Calculated properties

- C16H10ClNO2 (space group P-1): r2SCAN+rVV10 nitrogen 2p occupation number per atom 3.6, N 2p-band center vs. VBM (occupied states) -5.78 eV, chlorine 3p occupation number per atom 5.0, Cl 3p-band center vs. VBM (occupied states) -3.43 eV
- MgIn2Ga9 (space group P4/mmm): DFT (r2SCAN) gallium 4p occupation number per atom 2.0, EF-referenced center of mass of the occupied Ga 4p partial DOS -3.83 eV
- Sc2TiPt2In3 (space group Amm2): DFT (r2SCAN) indium 5s occupation number per atom 1.1, EF-referenced center of mass of the occupied In 5s partial DOS -6.01 eV, indium 5p occupation number per atom 2.4, EF-referenced center of mass of the occupied In 5p partial DOS -3.02 eV
- CsMg(NH)(NH2) (space group Pnma): DFT (r2SCAN) cesium 5p occupation number per atom 5.9, Cs 5p-band center vs. VBM (occupied states) -8.57 eV, nitrogen 2p occupation number per atom 4.7, N 2p-band center vs. VBM (occupied states) -2.41 eV, hydrogen 1s occupation number per atom 0.4, H 1s-band center vs. VBM (occupied states) -5.85 eV
- LaMg3Pd2 (space group P6/mmm): DFT (r2SCAN) lanthanum 5d occupation number per atom 2.4, EF-referenced center of mass of the occupied La 5d partial DOS -1.96 eV, lanthanum 4f occupation number per atom 0.1, EF-referenced center of mass of the occupied La 4f partial DOS -1.74 eV, palladium 4d occupation number per atom 9.6, EF-referenced center of mass of the occupied Pd 4d partial DOS -3.22 eV
- Fe7Zn (space group I4/mmm): DFT (r2SCAN) iron 3d occupation number per atom 6.8, EF-referenced center of mass of the occupied Fe 3d partial DOS -2.40 eV, zinc 3d occupation number per atom 9.9, EF-referenced center of mass of the occupied Zn 3d partial DOS -7.39 eV
- La2YSe4 (space group Cmcm): r2SCAN+rVV10 lanthanum 5d occupation number per atom 1.9, lanthanum 4f occupation number per atom 0.2, EF-referenced center of mass of the occupied La 4f partial DOS -3.12 eV, yttrium 4d occupation number per atom 1.7, selenium 4p occupation number per atom 4.6, EF-referenced center of mass of the occupied Se 4p partial DOS -4.01 eV
- LaCeBeN3 (space group P21/m): DFT (r2SCAN) lanthanum 5d occupation number per atom 1.4, La 5d-band center vs. VBM (occupied states) -2.19 eV, lanthanum 4f occupation number per atom 0.2, La 4f-band center vs. VBM (occupied states) -1.34 eV, cerium 5d occupation number per atom 1.7, Ce 5d-band center vs. VBM (occupied states) -2.25 eV
- Ca2MgWO6 (space group C2/m): DFT (r2SCAN) tungsten 5d occupation number per atom 3.1, W 5d-band center vs. VBM (occupied states) -4.16 eV, oxygen 2p occupation number per atom 5.1, O 2p-band center vs. VBM (occupied states) -2.02 eV
- Y2Pd4AuGe3 (space group P-4m2): DFT (r2SCAN) germanium 4s occupation number per atom 1.4, EF-referenced center of mass of the occupied Ge 4s partial DOS -9.08 eV, germanium 4p occupation number per atom 3.0, EF-referenced center of mass of the occupied Ge 4p partial DOS -3.47 eV
- Ca12PtZn6 (space group Im-3): DFT (r2SCAN) platinum 5d occupation number per atom 9.5, EF-referenced center of mass of the occupied Pt 5d partial DOS -2.43 eV, zinc 3d occupation number per atom 10, EF-referenced center of mass of the occupied Zn 3d partial DOS -7.38 eV
- Pt7ZnBi2P2 (space group I4/mmm): DFT (r2SCAN) platinum 5d occupation number per atom 8.9, EF-referenced center of mass of the occupied Pt 5d partial DOS -3.42 eV, zinc 3d occupation number per atom 10, EF-referenced center of mass of the occupied Zn 3d partial DOS -6.92 eV, bismuth 6s occupation number per atom 1.9, EF-referenced center of mass of the occupied Bi 6s partial DOS -10.99 eV
- TaCoAs (space group P-62m): DFT (r2SCAN) arsenic 4p occupation number per atom 3.6, EF-referenced center of mass of the occupied As 4p partial DOS -5.72 eV
- Cs2PaO4 (space group I4/mmm): DFT (r2SCAN) oxygen 2p occupation number per atom 4.7, EF-referenced center of mass of the occupied O 2p partial DOS -1.73 eV
- C11H16ClN3O6S2 (space group P-1): r2SCAN+rVV10 carbon 2p occupation number per atom 2.7, C 2p-band center vs. VBM (occupied states) -5.59 eV, hydrogen 1s occupation number per atom 0.6, H 1s-band center vs. VBM (occupied states) -6.14 eV, oxygen 2p occupation number per atom 4.7, O 2p-band center vs. VBM (occupied states) -4.00 eV
- Ca3RuGa3Ge2 (space group P-62m): DFT (r2SCAN) ruthenium 4d occupation number per atom 7.7, EF-referenced center of mass of the occupied Ru 4d partial DOS -1.50 eV, gallium 4s occupation number per atom 1.2, EF-referenced center of mass of the occupied Ga 4s partial DOS -6.38 eV, gallium 4p occupation number per atom 2.3, EF-referenced center of mass of the occupied Ga 4p partial DOS -3.10 eV
- Ba3Pd2Zn4 (space group C2/m): DFT (r2SCAN) barium 5p occupation number per atom 6.0, EF-referenced center of mass of the occupied Ba 5p partial DOS -13.94 eV, palladium 4d occupation number per atom 9.7, EF-referenced center of mass of the occupied Pd 4d partial DOS -2.81 eV, zinc 3d occupation number per atom 10, EF-referenced center of mass of the occupied Zn 3d partial DOS -7.47 eV
- YRu2Al2B (space group P4/mmm): DFT (r2SCAN) boron 2p occupation number per atom 2.3, EF-referenced center of mass of the occupied B 2p partial DOS -3.89 eV
- NbGa2Al (space group I-4m2): DFT (r2SCAN) aluminum 3p occupation number per atom 2.0, EF-referenced center of mass of the occupied Al 3p partial DOS -4.36 eV
- La8RhCu2 (space group C2/m): DFT (r2SCAN) lanthanum 5d occupation number per atom 2.3, EF-referenced center of mass of the occupied La 5d partial DOS -1.32 eV, lanthanum 4f occupation number per atom 0.1, EF-referenced center of mass of the occupied La 4f partial DOS -1.18 eV, rhodium 4d occupation number per atom 8.3, EF-referenced center of mass of the occupied Rh 4d partial DOS -2.47 eV
- Ca5Au2Ga2 (space group Cmce): DFT (r2SCAN) gold 5d occupation number per atom 9.9, EF-referenced center of mass of the occupied Au 5d partial DOS -4.75 eV, gallium 4s occupation number per atom 1.5, EF-referenced center of mass of the occupied Ga 4s partial DOS -5.90 eV, gallium 4p occupation number per atom 3.1, EF-referenced center of mass of the occupied Ga 4p partial DOS -1.37 eV
- K3LiPa2Se6 (space group C2/m): r2SCAN+rVV10 potassium 3p occupation number per atom 6.0, K 3p-band center vs. VBM (occupied states) -14.59 eV, protactinium 6d occupation number per atom 2.4, protactinium 5f occupation number per atom 1.8, Pa 5f-band center vs. VBM (occupied states) -0.99 eV, selenium 4p occupation number per atom 4.7
- Rb2InTiCl6 (space group P21/c): r2SCAN+U+rVV10 rubidium 4p occupation number per atom 6.0, Rb 4p-band center vs. VBM (occupied states) -10.19 eV, indium 5s occupation number per atom 1.9, In 5s-band center vs. VBM (occupied states) -2.20 eV, indium 5p occupation number per atom 0.8, titanium 3d occupation number per atom 2.4
- bastnäsite (Ce(CO3)F): r2SCAN+U oxygen 2p occupation number per atom 4.7, O 2p-band center vs. VBM (occupied states) -5.07 eV, fluorine 2p occupation number per atom 5.5, F 2p-band center vs. VBM (occupied states) -5.77 eV
- Rb4Y3UTe8 (space group R-3m): r2SCAN+rVV10 tellurium 5s occupation number per atom 1.7, Te 5s-band center vs. VBM (occupied states) -11.19 eV, tellurium 5p occupation number per atom 4.8, Te 5p-band center vs. VBM (occupied states) -2.82 eV
- C10H6CaN4O4 (space group I41/amd): r2SCAN+rVV10 hydrogen 1s occupation number per atom 0.7, H 1s-band center vs. VBM (occupied states) -5.91 eV
- V3Sn (space group Cmcm): DFT (r2SCAN) vanadium 3d occupation number per atom 4.0, EF-referenced center of mass of the occupied V 3d partial DOS -1.59 eV, tin 5s occupation number per atom 1.4, EF-referenced center of mass of the occupied Sn 5s partial DOS -8.43 eV, tin 5p occupation number per atom 3.3, EF-referenced center of mass of the occupied Sn 5p partial DOS -3.35 eV
- TlAgCeBr6 (space group P-31c): r2SCAN+rVV10 thallium 6s occupation number per atom 1.9, Tl 6s-band center vs. VBM (occupied states) -3.69 eV, thallium 6p occupation number per atom 0.8, silver 4d occupation number per atom 9.9, Ag 4d-band center vs. VBM (occupied states) -2.26 eV, cerium 5d occupation number per atom 2.0
- BaPt5Ga3 (space group Cmcm): DFT (r2SCAN) gallium 4p occupation number per atom 2.3, EF-referenced center of mass of the occupied Ga 4p partial DOS -3.77 eV
- TiPd4Zn3 (space group Pmma): DFT (r2SCAN) titanium 3d occupation number per atom 2.8, EF-referenced center of mass of the occupied Ti 3d partial DOS -2.41 eV, palladium 4d occupation number per atom 9.4, EF-referenced center of mass of the occupied Pd 4d partial DOS -3.55 eV, zinc 3d occupation number per atom 10, EF-referenced center of mass of the occupied Zn 3d partial DOS -7.46 eV
- NiSnTe (space group Pmn21): DFT (r2SCAN) nickel 3d occupation number per atom 8.9, EF-referenced center of mass of the occupied Ni 3d partial DOS -2.32 eV, tin 5s occupation number per atom 1.6, EF-referenced center of mass of the occupied Sn 5s partial DOS -7.20 eV, tin 5p occupation number per atom 2.5, EF-referenced center of mass of the occupied Sn 5p partial DOS -3.24 eV
- Nb3TeAt7 (space group P3m1): r2SCAN+rVV10 astatine 6p occupation number per atom 5.1, At 6p-band center vs. VBM (occupied states) -2.79 eV